DFT results

Task: estimate the HSE06 result for Rb$_{2}$PbHf$_{3}$O$_{8}$ (R3m).
Answer: calculated band-gap energy 4.92 eV